First-principles data

MoGa5 (space group C2/c), Sn substituting for Ga (10-fold site), 1 in 30 | HSE06 (remark: doubtful: it includes the strain energy of another functional's geometry) | substitution energy: 1.18 eV